- B2La2N2NiRh [#115]: DFT-LDA D(E) averaged from about 0.4 eV below to about 0.4 eV above EF 0.298 states/eV per atom
- Ba3PtSr2, slab cut parallel to the (100) plane, roughly 9 angstroms thick, using the ordered phase's crystallographic axes, outermost barium atoms replaced by calcium: r²SCAN theoretical energy band gap 0.00 eV
- C3Ge3Si4Sn2 [#1], neutral vacant silicon site (VSi) (site 4 of 4), 24-site supercell, all Δμ = 0 relative to the elemental phases: PET-OMat-S (machine-learned potential) defect formation energy -0.24 eV
- Ag2HgSnSTe3 [Cm]: SevenNet-0 (machine-learned potential) average volume per atom 32.4 Å³ per atom
- BiSe3Sn [#11]: r²SCAN average volume per atom 29.4 Å³ per atom
- CdS2Se2Zn3 [#6], neutral vacant selenium site (VSe) (next to 4 Zn), cell size N_atoms = 32: HISS theoretical largest spacing between adjacent energy levels near the Fermi level 2.796 eV, theoretical energy of the lowest unoccupied state relative to the highest occupied state 2.796 eV
- CuGaIn2 [#123]: r²SCAN D(E) averaged from about 0.4 eV below to about 0.4 eV above EF 0.390 states/eV per atom
- Bi2Pd2Sr [#2], magnesium at the bismuth position (MgBi) (5-fold site), 1 out of 12: HSE substitutional energy 0.41 eV